Simulation summary

Within transition-state theory on optB88-vdW//r2SCAN+rVV10 (no better than guessing on published processes), the initial uptake of bis(ethylcyclopentadienyl)ruthenium after the inhibitor 3-hexyne (100 Pa; a full layer wherever it stays) on bare Ru(0001) compared with AlN(0001) (0.75 ML NH₂ and 0.25 ML NH₃ on the top-layer Al sites) (partial pressure of the precursor: 10 Pa) (remark: r2SCAN+rVV10 missed its lab check on sticking probabilities; first steps on ideal surfaces, not a film's selectivity; this approach missed its lab check on selectivity; uptake on AlN may be too low; uptake on Ru(0001) is rough) is found to have an orders of magnitude by which uptake on Ru(0001) is faster than on AlN at 150 °C of 15.2, an orders of magnitude by which uptake on Ru(0001) is faster than on AlN at 250 °C of 12.1 and an orders of magnitude by which uptake on Ru(0001) is faster than on AlN at 350 °C of 10.0.